Relaxed structures from a DFT study of the Mo vacancy on Mo/Si-terminated C11b MoSi2(110)

They can include metastable forms and reference structures, such as a clean host or a free molecule. Learned potentials proposed many of the starting structures, and made any amorphous part.

A slab (44 Mo and 90 Si atoms), relaxed in r2SCAN with the first 54 atoms held:
134
Lattice="13.5521 0 0 6.7441 11.7548 0 0 0 24" pbc="T T F"
Mo 0 0 6.5
Mo 4.517 0 6.5
Mo 9.035 0 6.5
Si 2.268 1.314 6.5
Si 6.786 1.314 6.5
Si 11.303 1.314 6.5
Si 4.497 2.604 6.5
Si 9.014 2.604 6.5
Si 13.532 2.604 6.5
Mo 2.248 3.918 6.5
Mo 6.765 3.918 6.5
Mo 11.283 3.918 6.5
Si 4.516 5.232 6.5
Si 9.034 5.232 6.5
Si 13.551 5.232 6.5
Si 6.745 6.523 6.5
Si 11.262 6.523 6.5
Si 15.78 6.523 6.5
Mo 4.496 7.837 6.5
Mo 9.013 7.837 6.5
Mo 13.531 7.837 6.5
Si 6.764 9.15 6.5
Si 11.282 9.15 6.5
Si 15.799 9.15 6.5
Si 8.993 10.441 6.5
Si 13.51 10.441 6.5
Si 18.028 10.441 6.5
Si 1.114 0.645 8.764
Si 5.632 0.645 8.764
Si 10.149 0.645 8.764
Mo 3.383 1.959 8.764
Mo 7.9 1.959 8.764
Mo 12.417 1.959 8.764
Si 5.651 3.273 8.764
Si 10.168 3.273 8.764
Si 14.686 3.273 8.764
Si 3.362 4.564 8.764
Si 7.88 4.564 8.764
Si 12.397 4.564 8.764
Mo 5.631 5.877 8.764
Mo 10.148 5.877 8.764
Mo 14.665 5.877 8.764
Si 7.899 7.191 8.764
Si 12.416 7.191 8.764
Si 16.934 7.191 8.764
Si 5.61 8.482 8.764
Si 10.128 8.482 8.764
Si 14.645 8.482 8.764
Mo 7.879 9.796 8.764
Mo 12.396 9.796 8.764
Mo 16.913 9.796 8.764
Si 10.147 11.11 8.764
Si 14.665 11.11 8.764
Si 19.182 11.11 8.764
Mo 4.521 0.003 11.009
Mo 9.037 -0.001 11.017
Mo 13.543 0.003 11.008
Si 2.275 1.318 11.008
Si 6.778 1.313 11.035
Si 11.289 1.317 11.026
Si 4.505 2.608 11.04
Si 9.011 2.606 11.038
Si 13.532 2.61 11.023
Mo 2.247 3.917 11.019
Mo 6.759 3.922 11.026
Mo 11.285 3.91 11.023
Si 9.023 5.22 11.024
Si 13.545 5.232 11.025
Si 6.74 6.514 11.05
Si 11.268 6.536 11.019
Si 15.789 6.527 11.025
Mo 4.503 7.839 11.031
Mo 9 7.84 11.02
Mo 13.536 7.838 11.008
Si 6.761 9.14 11.011
Si 15.795 9.148 11.038
Si 11.276 9.15 11.039
Si 9.006 10.444 11.018
Si 13.518 10.446 11.025
Si 18.015 10.442 11.01
Si 4.525 5.239 11.068
Si 1.141 0.64 13.206
Mo 10.18 5.877 13.206
Si 7.958 7.129 13.248
Mo 7.883 9.821 13.197
Si 19.155 11.085 13.216
Si 5.614 0.639 13.321
Si 10.14 0.658 13.312
Mo 3.355 1.948 13.274
Mo 7.889 1.943 13.262
Mo 12.42 1.941 13.292
Si 5.647 3.269 13.342
Si 10.145 3.287 13.32
Si 14.67 3.272 13.291
Si 3.349 4.545 13.3
Si 12.391 4.563 13.302
Mo 5.636 5.863 13.34
Mo 14.677 5.88 13.256
Si 12.422 7.182 13.289
Si 16.933 7.184 13.32
Si 5.591 8.519 13.314
Si 14.651 8.483 13.313
Mo 12.411 9.796 13.261
Mo 16.919 9.803 13.284
Si 10.123 11.094 13.307
Si 14.666 11.116 13.313
Si 7.888 4.541 13.366
Si 10.147 8.478 13.355
Si 13.429 0.185 15.289
Mo 7.177 8.165 15.321
Mo 15.727 3.875 15.446
Mo 11.232 3.951 15.441
Si 8.673 6.015 15.401
Mo 13.524 7.834 15.434
Mo 11.189 11.701 15.443
Mo 9.068 0.005 15.456
Mo 6.776 3.879 15.509
Si 11.196 6.476 15.528
Mo 4.522 7.855 15.483
Si 11.408 9.132 15.534
Si 9.147 9.834 15.491
Si 13.505 10.461 15.541
Si 2.318 1.31 15.594
Si 6.785 1.298 15.555
Si 11.172 1.463 15.582
Si 4.476 2.568 15.568
Si 8.959 2.603 15.592
Si 13.386 2.8 15.563
Si 4.41 5.153 15.557
Si 13.532 5.3 15.55
Si 15.74 6.5 15.565
Si 15.802 9.146 15.592
Si 17.992 10.359 15.63
Si 6.325 6.166 16.455

A slab (44 Mo and 90 Si atoms), relaxed in r2SCAN with the first 54 atoms held:
134
Lattice="13.5521 0 0 6.7441 11.7548 0 0 0 24" pbc="T T F"
Mo 0 0 6.5
Mo 4.517 0 6.5
Mo 9.035 0 6.5
Si 2.268 1.314 6.5
Si 6.786 1.314 6.5
Si 11.303 1.314 6.5
Si 4.497 2.604 6.5
Si 9.014 2.604 6.5
Si 13.532 2.604 6.5
Mo 2.248 3.918 6.5
Mo 6.765 3.918 6.5
Mo 11.283 3.918 6.5
Si 4.516 5.232 6.5
Si 9.034 5.232 6.5
Si 13.551 5.232 6.5
Si 6.745 6.523 6.5
Si 11.262 6.523 6.5
Si 15.78 6.523 6.5
Mo 4.496 7.837 6.5
Mo 9.013 7.837 6.5
Mo 13.531 7.837 6.5
Si 6.764 9.15 6.5
Si 11.282 9.15 6.5
Si 15.799 9.15 6.5
Si 8.993 10.441 6.5
Si 13.51 10.441 6.5
Si 18.028 10.441 6.5
Si 1.114 0.645 8.764
Si 5.632 0.645 8.764
Si 10.149 0.645 8.764
Mo 3.383 1.959 8.764
Mo 7.9 1.959 8.764
Mo 12.417 1.959 8.764
Si 5.651 3.273 8.764
Si 10.168 3.273 8.764
Si 14.686 3.273 8.764
Si 3.362 4.564 8.764
Si 7.88 4.564 8.764
Si 12.397 4.564 8.764
Mo 5.631 5.877 8.764
Mo 10.148 5.877 8.764
Mo 14.665 5.877 8.764
Si 7.899 7.191 8.764
Si 12.416 7.191 8.764
Si 16.934 7.191 8.764
Si 5.61 8.482 8.764
Si 10.128 8.482 8.764
Si 14.645 8.482 8.764
Mo 7.879 9.796 8.764
Mo 12.396 9.796 8.764
Mo 16.913 9.796 8.764
Si 10.147 11.11 8.764
Si 14.665 11.11 8.764
Si 19.182 11.11 8.764
Mo 0.001 0 11.007
Si 2.254 1.309 11.049
Si 6.784 1.31 11.027
Si 11.3 1.309 11.025
Si 4.498 2.605 11.024
Si 9.02 2.604 11.029
Si 13.541 2.607 11.026
Mo 6.764 3.923 11.016
Mo 11.289 3.91 11.024
Mo 15.799 3.921 11.017
Si 4.511 5.226 11.031
Si 9.031 5.229 11.034
Si 13.552 5.233 11.034
Si 6.753 6.522 11.022
Si 11.265 6.522 11.033
Si 15.786 6.528 11.043
Mo 9.003 7.849 11.029
Mo 13.531 7.837 11.022
Mo 18.042 7.833 10.992
Si 11.273 9.148 11.029
Si 6.781 9.165 10.985
Si 8.99 10.448 11.048
Si 13.514 10.442 11.032
Si 18.03 10.445 11.027
Mo 15.787 11.745 11.026
Mo 11.258 11.753 11.016
Si 15.797 9.148 11.051
Si 5.632 8.496 13.048
Si 5.631 0.64 13.297
Si 10.163 0.644 13.318
Mo 3.368 1.948 13.264
Mo 7.902 1.948 13.252
Mo 12.425 1.956 13.273
Si 5.648 3.259 13.292
Si 10.17 3.282 13.305
Si 14.693 3.281 13.299
Si 7.879 4.546 13.322
Si 3.367 4.569 13.298
Si 12.397 4.582 13.31
Mo 5.632 5.852 13.263
Mo 10.145 5.878 13.262
Mo 14.694 5.901 13.288
Si 7.875 7.159 13.325
Si 12.411 7.196 13.313
Si 10.112 8.464 13.324
Si 14.645 8.482 13.305
Mo 7.826 9.804 13.337
Mo 12.386 9.795 13.27
Mo 16.923 9.791 13.307
Si 10.139 11.118 13.285
Si 14.679 11.109 13.317
Si 19.19 11.141 13.253
Si 1.08 0.628 13.383
Si 16.984 7.214 13.361
Mo 5.548 8.309 15.349
Mo 4.528 0.004 15.445
Mo 6.751 3.833 15.445
Mo 11.292 3.944 15.44
Mo 15.807 3.939 15.441
Mo 8.911 7.83 15.432
Mo 9.076 0.043 15.468
Si 6.82 1.269 15.529
Si 11.243 1.448 15.536
Si 8.991 2.613 15.548
Si 13.53 2.625 15.503
Si 4.544 5.221 15.51
Mo 13.512 7.847 15.456
Si 15.648 9.159 15.549
Si 13.467 10.457 15.547
Si 2.331 1.388 15.584
Si 4.463 2.594 15.552
Si 9.053 5.21 15.576
Si 13.548 5.248 15.577
Si 11.178 6.545 15.56
Si 15.692 6.462 15.635
Si 11.292 9.111 15.564
Si 9.198 10.451 15.551
Si 6.776 6.25 15.785
Si 17.686 10.203 15.936
Si 7.162 9.834 16.082

A slab (44 Mo and 90 Si atoms), relaxed in r2SCAN with the first 54 atoms held:
134
Lattice="13.5521 0 0 6.7441 11.7548 0 0 0 24" pbc="T T F"
Mo 0 0 6.5
Mo 4.517 0 6.5
Mo 9.035 0 6.5
Si 2.268 1.314 6.5
Si 6.786 1.314 6.5
Si 11.303 1.314 6.5
Si 4.497 2.604 6.5
Si 9.014 2.604 6.5
Si 13.532 2.604 6.5
Mo 2.248 3.918 6.5
Mo 6.765 3.918 6.5
Mo 11.283 3.918 6.5
Si 4.516 5.232 6.5
Si 9.034 5.232 6.5
Si 13.551 5.232 6.5
Si 6.745 6.523 6.5
Si 11.262 6.523 6.5
Si 15.78 6.523 6.5
Mo 4.496 7.837 6.5
Mo 9.013 7.837 6.5
Mo 13.531 7.837 6.5
Si 6.764 9.15 6.5
Si 11.282 9.15 6.5
Si 15.799 9.15 6.5
Si 8.993 10.441 6.5
Si 13.51 10.441 6.5
Si 18.028 10.441 6.5
Si 1.114 0.645 8.764
Si 5.632 0.645 8.764
Si 10.149 0.645 8.764
Mo 3.383 1.959 8.764
Mo 7.9 1.959 8.764
Mo 12.417 1.959 8.764
Si 5.651 3.273 8.764
Si 10.168 3.273 8.764
Si 14.686 3.273 8.764
Si 3.362 4.564 8.764
Si 7.88 4.564 8.764
Si 12.397 4.564 8.764
Mo 5.631 5.877 8.764
Mo 10.148 5.877 8.764
Mo 14.665 5.877 8.764
Si 7.899 7.191 8.764
Si 12.416 7.191 8.764
Si 16.934 7.191 8.764
Si 5.61 8.482 8.764
Si 10.128 8.482 8.764
Si 14.645 8.482 8.764
Mo 7.879 9.796 8.764
Mo 12.396 9.796 8.764
Mo 16.913 9.796 8.764
Si 10.147 11.11 8.764
Si 14.665 11.11 8.764
Si 19.182 11.11 8.764
Mo 4.518 0.007 11.005
Si 2.266 1.317 11.011
Si 6.778 1.313 11.033
Si 4.5 2.606 11.025
Si 9.015 2.605 11.035
Si 13.527 2.608 11.042
Mo 6.757 3.919 11.001
Mo 11.286 3.914 11.021
Mo 15.788 3.92 11.013
Si 4.496 5.221 11.007
Si 9.029 5.225 11.015
Si 13.545 5.234 11.03
Si 6.753 6.516 10.998
Si 11.272 6.532 11.022
Si 15.775 6.537 11.022
Mo 4.5 7.842 11.026
Mo 9.018 7.835 10.985
Mo 13.537 7.844 11.022
Si 6.763 9.141 11.009
Si 11.28 9.152 11.027
Si 9.008 10.444 11.002
Si 13.519 10.448 11.038
Mo 20.277 11.752 11.037
Si 11.292 1.312 11.062
Si 15.814 9.156 11.088
Si 18.029 10.439 11.065
Mo 15.791 11.748 11.053
Si 1.142 0.652 13.226
Mo 5.614 5.83 13.199
Mo 10.148 5.891 13.233
Si 7.903 7.144 13.241
Si 5.705 8.391 13.247
Mo 7.921 9.755 13.178
Si 5.606 0.638 13.311
Mo 3.36 1.956 13.258
Mo 7.878 1.972 13.254
Mo 12.43 1.976 13.33
Si 5.642 3.262 13.301
Si 10.157 3.283 13.301
Si 14.674 3.298 13.324
Si 3.361 4.567 13.294
Si 7.875 4.562 13.288
Si 12.394 4.598 13.297
Mo 14.676 5.908 13.269
Si 12.401 7.209 13.306
Si 16.927 7.176 13.275
Si 10.108 8.476 13.306
Si 14.636 8.521 13.348
Mo 12.373 9.803 13.264
Si 10.11 11.088 13.288
Si 10.15 0.65 13.42
Mo 16.926 9.789 13.373
Si 14.659 11.131 13.353
Si 19.151 11.132 13.361
Mo 6.198 9.605 15.322
Si 13.455 0.383 15.425
Mo 6.758 3.965 15.43
Mo 11.256 4.001 15.423
Mo 15.798 3.962 15.445
Si 6.427 6.895 15.401
Mo 8.845 7.803 15.416
Mo 11.139 11.735 15.435
Mo 8.932 0.15 15.53
Si 2.268 1.393 15.541
Si 6.743 1.384 15.521
Si 4.47 2.59 15.544
Si 8.975 2.714 15.542
Si 9.022 5.244 15.508
Mo 13.504 7.891 15.455
Si 17.628 8.215 15.492
Si 11.211 9.142 15.524
Si 8.859 10.297 15.538
Si 4.566 5.121 15.562
Si 13.511 5.333 15.553
Si 15.67 6.535 15.593
Si 11.141 6.585 15.552
Si 13.377 10.524 15.56
Si 11.18 1.487 15.701
Si 13.457 2.855 15.677
Si 15.585 9.418 15.715

A slab (60 Mo and 120 Si atoms), relaxed in r2SCAN with the first 72 atoms held:
180
Lattice="13.5734 -7.8366 0 13.5308 7.8366 0 0 0 24" pbc="T T F"
Si 11.325 -6.523 6.5
Si 13.553 -5.232 6.5
Mo 6.787 -3.918 6.5
Mo 11.304 -3.918 6.5
Mo 15.821 -3.918 6.5
Si 4.538 -2.604 6.5
Si 9.055 -2.604 6.5
Si 13.572 -2.604 6.5
Si 18.09 -2.604 6.5
Si 6.766 -1.314 6.5
Si 11.284 -1.314 6.5
Si 15.801 -1.314 6.5
Si 20.318 -1.314 6.5
Mo 0 0 6.5
Mo 4.517 0 6.5
Mo 9.035 0 6.5
Mo 13.552 0 6.5
Mo 18.069 0 6.5
Mo 22.587 0 6.5
Si 2.268 1.314 6.5
Si 6.786 1.314 6.5
Si 11.303 1.314 6.5
Si 15.82 1.314 6.5
Si 20.338 1.314 6.5
Si 4.497 2.604 6.5
Si 9.014 2.604 6.5
Si 13.532 2.604 6.5
Si 18.049 2.604 6.5
Si 22.566 2.604 6.5
Mo 6.765 3.918 6.5
Mo 11.283 3.918 6.5
Mo 15.8 3.918 6.5
Si 9.034 5.232 6.5
Si 13.551 5.232 6.5
Si 11.262 6.523 6.5
Si 15.78 6.523 6.5
Mo 12.439 -5.877 8.764
Si 10.19 -4.564 8.764
Si 14.707 -4.564 8.764
Si 7.901 -3.273 8.764
Si 12.418 -3.273 8.764
Si 16.936 -3.273 8.764
Mo 5.652 -1.959 8.764
Mo 10.169 -1.959 8.764
Mo 14.687 -1.959 8.764
Mo 19.204 -1.959 8.764
Si 3.403 -0.645 8.764
Si 7.92 -0.645 8.764
Si 12.438 -0.645 8.764
Si 16.955 -0.645 8.764
Si 21.472 -0.645 8.764
Si 1.114 0.645 8.764
Si 5.632 0.645 8.764
Si 10.149 0.645 8.764
Si 14.666 0.645 8.764
Si 19.184 0.645 8.764
Si 23.701 0.645 8.764
Mo 3.383 1.959 8.764
Mo 7.9 1.959 8.764
Mo 12.417 1.959 8.764
Mo 16.935 1.959 8.764
Mo 21.452 1.959 8.764
Si 5.651 3.273 8.764
Si 10.168 3.273 8.764
Si 14.686 3.273 8.764
Si 19.203 3.273 8.764
Si 7.88 4.564 8.764
Si 12.397 4.564 8.764
Si 16.914 4.564 8.764
Mo 10.148 5.877 8.764
Mo 14.665 5.877 8.764
Si 12.416 7.191 8.764
Si 11.318 -6.526 11.03
Si 13.559 -5.228 11.03
Mo 6.787 -3.918 11.016
Mo 11.304 -3.918 11.016
Mo 15.821 -3.918 11.016
Si 4.531 -2.608 11.03
Si 9.049 -2.608 11.03
Si 13.566 -2.608 11.03
Si 18.083 -2.608 11.03
Si 6.773 -1.31 11.03
Si 11.29 -1.31 11.03
Si 15.807 -1.31 11.03
Si 20.325 -1.31 11.03
Mo 0 0 11.016
Mo 4.517 0 11.016
Mo 9.035 0 11.016
Mo 13.552 0 11.016
Mo 18.069 0 11.016
Mo 22.587 0 11.016
Si 2.262 1.31 11.03
Si 6.779 1.31 11.03
Si 11.297 1.31 11.03
Si 15.814 1.31 11.03
Si 20.331 1.31 11.03
Si 4.503 2.608 11.03
Si 9.021 2.608 11.03
Si 13.538 2.608 11.03
Si 18.055 2.608 11.03
Si 22.573 2.608 11.03
Mo 6.765 3.918 11.016
Mo 11.283 3.918 11.016
Mo 15.8 3.918 11.016
Si 9.027 5.228 11.03
Si 13.545 5.228 11.03
Si 11.269 6.527 11.03
Si 15.786 6.527 11.03
Mo 12.439 -5.877 13.265
Si 10.193 -4.562 13.31
Si 14.71 -4.562 13.31
Si 7.898 -3.275 13.31
Si 12.415 -3.275 13.31
Si 16.933 -3.275 13.31
Mo 5.652 -1.959 13.265
Mo 10.169 -1.959 13.265
Mo 14.687 -1.959 13.265
Mo 19.204 -1.959 13.265
Si 3.406 -0.644 13.31
Si 7.923 -0.644 13.31
Si 12.441 -0.644 13.31
Si 16.958 -0.644 13.31
Si 21.475 -0.644 13.31
Si 1.111 0.644 13.31
Si 5.629 0.644 13.31
Si 10.146 0.644 13.31
Si 14.663 0.644 13.31
Si 19.181 0.644 13.31
Si 23.698 0.644 13.31
Mo 3.383 1.959 13.265
Mo 7.9 1.959 13.265
Mo 12.417 1.959 13.265
Mo 16.935 1.959 13.265
Mo 21.452 1.959 13.265
Si 5.654 3.275 13.31
Si 10.171 3.275 13.31
Si 14.689 3.275 13.31
Si 19.206 3.275 13.31
Si 7.877 4.562 13.31
Si 12.394 4.562 13.31
Si 16.911 4.562 13.31
Mo 10.148 5.877 13.265
Mo 14.665 5.877 13.265
Si 12.419 7.193 13.31
Si 11.339 -6.514 15.547
Si 13.538 -5.24 15.547
Mo 6.787 -3.918 15.459
Mo 11.304 -3.918 15.459
Mo 15.821 -3.918 15.459
Si 4.552 -2.596 15.547
Si 9.07 -2.596 15.547
Si 13.587 -2.596 15.547
Si 18.104 -2.596 15.547
Si 6.752 -1.322 15.547
Si 11.269 -1.322 15.547
Si 15.786 -1.322 15.547
Si 20.304 -1.322 15.547
Mo 0 0 15.459
Mo 4.517 0 15.459
Mo 9.035 0 15.459
Mo 13.552 0 15.459
Mo 18.069 0 15.459
Mo 22.587 0 15.459
Si 2.283 1.322 15.547
Si 6.8 1.322 15.547
Si 11.318 1.322 15.547
Si 15.835 1.322 15.547
Si 20.352 1.322 15.547
Si 4.482 2.596 15.547
Si 9 2.596 15.547
Si 13.517 2.596 15.547
Si 18.034 2.596 15.547
Si 22.552 2.596 15.547
Mo 6.765 3.918 15.459
Mo 11.283 3.918 15.459
Mo 15.8 3.918 15.459
Si 9.048 5.24 15.547
Si 13.566 5.24 15.547
Si 11.248 6.514 15.547
Si 15.765 6.514 15.547

A slab (59 Mo and 120 Si atoms), relaxed in r2SCAN with the first 72 atoms held:
179
Lattice="13.5734 -7.8366 0 13.5308 7.8366 0 0 0 24" pbc="T T F"
Si 11.325 -6.523 6.5
Si 13.553 -5.232 6.5
Mo 6.787 -3.918 6.5
Mo 11.304 -3.918 6.5
Mo 15.821 -3.918 6.5
Si 4.538 -2.604 6.5
Si 9.055 -2.604 6.5
Si 13.572 -2.604 6.5
Si 18.09 -2.604 6.5
Si 6.766 -1.314 6.5
Si 11.284 -1.314 6.5
Si 15.801 -1.314 6.5
Si 20.318 -1.314 6.5
Mo 0 0 6.5
Mo 4.517 0 6.5
Mo 9.035 0 6.5
Mo 13.552 0 6.5
Mo 18.069 0 6.5
Mo 22.587 0 6.5
Si 2.268 1.314 6.5
Si 6.786 1.314 6.5
Si 11.303 1.314 6.5
Si 15.82 1.314 6.5
Si 20.338 1.314 6.5
Si 4.497 2.604 6.5
Si 9.014 2.604 6.5
Si 13.532 2.604 6.5
Si 18.049 2.604 6.5
Si 22.566 2.604 6.5
Mo 6.765 3.918 6.5
Mo 11.283 3.918 6.5
Mo 15.8 3.918 6.5
Si 9.034 5.232 6.5
Si 13.551 5.232 6.5
Si 11.262 6.523 6.5
Si 15.78 6.523 6.5
Mo 12.439 -5.877 8.764
Si 10.19 -4.564 8.764
Si 14.707 -4.564 8.764
Si 7.901 -3.273 8.764
Si 12.418 -3.273 8.764
Si 16.936 -3.273 8.764
Mo 5.652 -1.959 8.764
Mo 10.169 -1.959 8.764
Mo 14.687 -1.959 8.764
Mo 19.204 -1.959 8.764
Si 3.403 -0.645 8.764
Si 7.92 -0.645 8.764
Si 12.438 -0.645 8.764
Si 16.955 -0.645 8.764
Si 21.472 -0.645 8.764
Si 1.114 0.645 8.764
Si 5.632 0.645 8.764
Si 10.149 0.645 8.764
Si 14.666 0.645 8.764
Si 19.184 0.645 8.764
Si 23.701 0.645 8.764
Mo 3.383 1.959 8.764
Mo 7.9 1.959 8.764
Mo 12.417 1.959 8.764
Mo 16.935 1.959 8.764
Mo 21.452 1.959 8.764
Si 5.651 3.273 8.764
Si 10.168 3.273 8.764
Si 14.686 3.273 8.764
Si 19.203 3.273 8.764
Si 7.88 4.564 8.764
Si 12.397 4.564 8.764
Si 16.914 4.564 8.764
Mo 10.148 5.877 8.764
Mo 14.665 5.877 8.764
Si 12.416 7.191 8.764
Si 11.322 -6.536 11.024
Si 13.565 -5.236 11.024
Mo 6.787 -3.918 11.013
Mo 11.309 -3.926 11.02
Mo 15.825 -3.92 11.017
Si 4.532 -2.606 11.027
Si 9.052 -2.611 11.03
Si 13.568 -2.609 11.027
Si 18.085 -2.608 11.031
Si 2.251 -1.301 11.024
Si 6.774 -1.311 11.028
Si 11.291 -1.314 11.03
Si 15.807 -1.308 11.028
Si 20.324 -1.311 11.031
Mo 0 0 11.006
Mo 4.518 0.004 11.017
Mo 9.034 0.001 11.016
Mo 13.552 0 11.013
Mo 18.07 -0.001 11.016
Mo 22.586 -0.004 11.017
Si 6.78 1.311 11.031
Si 11.297 1.308 11.028
Si 15.813 1.315 11.03
Si 20.33 1.311 11.028
Si 4.501 2.607 11.034
Si 9.019 2.608 11.031
Si 13.536 2.609 11.027
Si 18.052 2.611 11.03
Si 22.573 2.606 11.027
Mo 6.765 3.918 11.023
Mo 11.279 3.92 11.017
Mo 15.795 3.926 11.021
Si 9.029 5.23 11.034
Si 13.539 5.237 11.024
Si 11.275 6.53 11.05
Si 2.256 1.307 11.05
Mo 12.441 -5.882 13.255
Si 10.19 -4.561 13.31
Si 14.71 -4.554 13.289
Si 7.898 -3.275 13.307
Si 12.416 -3.272 13.31
Si 16.933 -3.268 13.313
Mo 5.656 -1.961 13.259
Mo 10.17 -1.96 13.264
Mo 14.687 -1.954 13.259
Mo 19.204 -1.96 13.271
Si 3.413 -0.648 13.289
Si 7.928 -0.646 13.309
Si 12.441 -0.644 13.307
Si 16.958 -0.639 13.309
Si 21.469 -0.641 13.313
Si 5.634 0.641 13.313
Si 10.146 0.639 13.309
Si 14.663 0.644 13.307
Si 19.176 0.646 13.309
Si 23.691 0.648 13.289
Mo 3.367 1.95 13.294
Mo 7.899 1.96 13.271
Mo 12.417 1.954 13.259
Mo 16.934 1.961 13.264
Mo 21.448 1.962 13.259
Si 5.651 3.273 13.323
Si 10.171 3.268 13.313
Si 14.688 3.272 13.31
Si 19.206 3.275 13.307
Si 7.879 4.564 13.323
Si 12.394 4.554 13.289
Si 16.914 4.561 13.31
Mo 10.163 5.887 13.294
Mo 14.663 5.882 13.255
Si 1.086 0.629 13.363
Si 12.445 7.208 13.361
Si 11.284 -6.511 15.486
Si 13.563 -5.191 15.486
Mo 11.327 -3.959 15.458
Mo 6.787 -3.918 15.452
Mo 15.819 -3.902 15.452
Si 9.081 -2.609 15.544
Si 6.753 -1.321 15.539
Si 11.275 -1.339 15.544
Si 15.788 -1.321 15.539
Mo 4.529 -0.01 15.452
Mo 9.043 -0.014 15.458
Mo 13.552 0 15.452
Mo 18.061 0.014 15.458
Mo 22.574 0.01 15.452
Si 11.315 1.322 15.539
Si 15.829 1.339 15.544
Si 20.35 1.321 15.539
Si 18.023 2.609 15.544
Mo 6.765 3.918 15.463
Mo 11.285 3.903 15.452
Mo 15.777 3.958 15.458
Si 13.542 5.19 15.487
Si 15.821 6.51 15.487
Si 4.558 -2.589 15.551
Si 13.596 -2.594 15.551
Si 18.109 -2.584 15.557
Si 20.29 -1.32 15.557
Si 2.281 1.323 15.564
Si 6.813 1.32 15.557
Si 4.464 2.585 15.587
Si 8.995 2.584 15.557
Si 13.508 2.594 15.551
Si 22.546 2.589 15.551
Si 9.067 5.252 15.587
Si 11.248 6.516 15.564
